Computed values

[DFT-PBEsol] AuCuSn2 (P1, triclinic), neutral Sn_Cu (site 1 of 3), 24-atom cell, from the pure elements: E_form = 0.73 eV
[DFT-r2SCAN] Na2TlBiI6 (R3, rhombohedral), neutral V_Na (site 1 of 2), 30-atom cell, from the pure elements: E_form = 3.58 eV
[r²SCAN+D3(BJ)] ordered Ge3.5Si1.5C2 (Cm, monoclinic), neutral V_Ge (site 3 of 7), 42-atom cell, from the pure elements: E_form = 2.40 eV
[LAK] ZrFeRhGa (F-43m, cubic), neutral Zr_Ga, 32-atom cell, from the pure elements (remark: doubtful: it includes the strain energy of another functional's geometry): E_form = 2.09 eV
[SevenNet-l3i5 (machine-learned potential)] AuAg12Sn6 (R-3, rhombohedral), neutral Ag_i, 38-atom cell, from the pure elements: E_form = -0.14 eV
[DFT-r2SCAN] Sc2HfTaC4 (P2/m, monoclinic), neutral Sc_Hf, 32-atom cell, from the pure elements: E_form = 1.65 eV
[DFT-PBEsol] Ba8Sb5Te (I-4, tetragonal), neutral N_i, 28-atom cell, from the pure elements: E_form = 1.07 eV
[vdW-DF-cx] InSb2Se3 (P-3m1, trigonal), neutral Sb_i, 48-atom cell, from the pure elements (remark: doubtful: it includes the strain energy of another functional's geometry): E_form = 1.73 eV
[DFT-HSE06] La2Ir4CuAs3 (P-4m2, tetragonal), neutral As_Ir (site 2 of 3), 40-atom cell, from the pure elements (remark: doubtful: it includes the strain energy of another functional's geometry): E_form = 1.84 eV
[MACE-MPA-0 (machine-learned potential)] SrPbSe2 (R-3m), neutral O interstitial, 28-atom cell, from the pure elements: E_form = -1.35 eV
[r²SCAN+rVV10] Nb2PtSi2 (C2/m, monoclinic), neutral O_i, 30-atom cell, from the pure elements: E_form = -1.70 eV
[MACE-MPA-0 (machine-learned potential)] V8GaC4 (P-1), neutral V vacancy (site 4 of 4), 26-atom cell, from the pure elements: E_form = 3.55 eV
[r²SCAN+SOC] Zr4GaGeC2 (P-6m2), neutral Ge vacancy, 32-atom cell, from the pure elements (remark: doubtful: it includes the strain energy of another functional's geometry): E_form = 2.31 eV
[r²SCAN+SOC] BaPd2Bi3 (R-3m, rhombohedral), neutral N_i, 24-atom cell, from the pure elements (remark: doubtful: it includes the strain energy of another functional's geometry): E_form = 3.44 eV
[DFT-r2SCAN] MgPt2Al (P4/mmm), neutral Pt-on-Al antisite, 32-atom cell, from the pure elements: E_form = 2.06 eV
[MACE-MPA-0 (machine-learned potential)] Zr4FeGa (P4/mcc, tetragonal), neutral Ga_i, 24-atom cell, from the pure elements: E_form = 0.56 eV
[DFT-r2SCAN] NiRhF6 (P312, trigonal), neutral V_F, 24-atom cell, from the pure elements: E_form = 3.27 eV
[SevenNet-l3i5+D3(BJ) (machine-learned potential)] ordered CdS0.2Te0.8 (Cm, monoclinic), neutral V_Te (site 4 of 4), 30-atom cell, from the pure elements: E_form = 2.27 eV
[DFT (LDA)] LiCa2TcH6 (Fm-3m, cubic), neutral Tc_Li, 40-atom cell, from the pure elements (remark: doubtful: it includes the strain energy of another functional's geometry): E_form = 2.44 eV
[DFT-PBEsol] Rb2PdHg2Cl8 (C2/m, monoclinic), neutral Hg_Rb, 26-atom cell, from the pure elements: E_form = 4.28 eV
[r²SCAN-L] Mn4GeS8 (R-3m, rhombohedral), neutral Ge_i, 26-atom cell, from the pure elements (remark: doubtful: it includes the strain energy of another functional's geometry): E_form = 0.58 eV
[DFT-r2SCAN] Mg2Pt6B (Fm-3m, cubic), neutral Mg_Pt, 36-atom cell, from the pure elements: E_form = -0.92 eV
[DFT-HSE06] ordered Sn0.1875Ge0.1875Si0.625 (Cm, monoclinic), neutral Sn_i, 32-atom cell, from the pure elements (remark: doubtful: it includes the strain energy of another functional's geometry): E_form = 3.46 eV
[rev-vdW-DF2] Ti6N5 (C2/m, monoclinic), neutral N_i, 33-atom cell, N-rich (remark: doubtful: it includes the strain energy of another functional's geometry): E_form = -2.74 eV
[DFT-r2SCAN] ZrBi (P213, cubic), neutral N_i, 32-atom cell, Zr-rich: E_form = -0.82 eV
[BEEF-vdW] PtPd5 (C2/m, monoclinic), neutral N_i, 36-atom cell, Pt-rich (remark: doubtful: it includes the strain energy of another functional's geometry): E_form = 2.31 eV
[rev-vdW-DF2] ordered Sn0.5Ge0.0625Si0.4375 (P-4, tetragonal), neutral V_Sn (site 4 of 4), 32-atom cell, from the pure elements (remark: doubtful: it includes the strain energy of another functional's geometry): E_form = 0.91 eV
[DFT-HSE06] Cu2GeTe3 (Cc, monoclinic), neutral H_i, 36-atom cell, from the pure elements (remark: doubtful: it includes the strain energy of another functional's geometry): E_form = 1.59 eV
[DFT-r2SCAN] Ga4NP2Sb (Pmm2), neutral Ga vacancy (next to 2 N), 32-atom cell, from the pure elements: E_form = 0.18 eV
[MS-B86bl] IrNiSi (P4/nmm, tetragonal), neutral Ir_Ni, 24-atom cell, from the pure elements (remark: doubtful: it includes the strain energy of another functional's geometry): E_form = 0.59 eV
[DFT-r2SCAN] K2AuAsS4 (P21/m, monoclinic), neutral S_Au, 32-atom cell, from the pure elements: E_form = 1.12 eV
[DFT-PBEsol] Ta2FeB2 (P4/mbm, tetragonal), neutral V_Fe, 30-atom cell, from the pure elements: E_form = 2.35 eV